Simulation summary

BaLa2Zn3 in P4/mmm, No. 123 was studied in AM05, where its D(E) averaged from about 0.2 eV below to about 0.2 eV above EF equals 0.858 states/eV per atom. the (101) V3W2Al surface in P4/mmm, No. 123 (11.7 Å thick film) was studied in r²SCAN, where its D(E) averaged from about 0.2 eV below to about 0.2 eV above EF equals 0.865 states/eV per atom. The (100) surface of Rh2Ge in Pnma (10.8 Å film) was studied in r²SCAN+SOC, where its D(E) averaged from about 0.2 eV below to about 0.2 eV above EF equals 0.816 states/eV per atom. The (10-10) face of kotulskite (palladium monotelluride) (10.8 Å thick film) was studied in HSE06, where its D(E) averaged from about 0.2 eV below to about 0.2 eV above EF equals 0.393 states/eV per atom. Within r²SCAN, the (0001) Zr3NO surface in R-3, No. 148 (20.8 Å thick film) is found to have a D(E) averaged from about 0.2 eV below to about 0.2 eV above EF of 0.502 states/eV per atom. the (100) RuSn2 surface in I4/mcm, No. 140 (12.7 Å thick film) was studied in r²SCAN+SOC, where its D(E) averaged from about 0.2 eV below to about 0.2 eV above EF equals 0.690 states/eV per atom. the (100) ZrCo4Ge6 surface in I-42m, No. 121 (9.2 Å thick film) was studied in r²SCAN+rVV10, where its D(E) averaged from about 0.2 eV below to about 0.2 eV above EF equals 0.581 states/eV per atom. the (10-11) AlB2-type chromium diboride surface (7.7 Å thick film) was studied in r²SCAN, where its D(E) averaged from about 0.2 eV below to about 0.2 eV above EF equals 0.380 states/eV per atom, its spin polarisation near the Fermi level equals -7.25 % and its max. atomic spin moment ms equals 0.863 μ_B. Within r²SCAN+rVV10, LaYNi2Ge4 in Amm2, No. 38 is found to have a D(E) averaged from about 0.2 eV below to about 0.2 eV above EF of 0.413 states/eV per atom. Within optPBE-vdW, Zr2TiVN4 in R3m, No. 160 is found to have a D(E) averaged from about 0.2 eV below to about 0.2 eV above EF of 0.495 states/eV per atom. Zr3NbGa2C2 in P3m1 was studied in r²SCAN+D3(BJ)+SOC, where its D(E) averaged from about 0.2 eV below to about 0.2 eV above EF equals 0.341 states/eV per atom. HfZrRuRh in F-43m, No. 216 was studied in GGA-PBEsol, where its D(E) averaged from about 0.2 eV below to about 0.2 eV above EF equals 0.743 states/eV per atom, its G_VRH equals 47.42 GPa, its polycrystalline Young's modulus (Hill) equals 131.7 GPa, its C11 equals 235.0 GPa, its C12 equals 176.7 GPa and its C44 equals 65.67 GPa.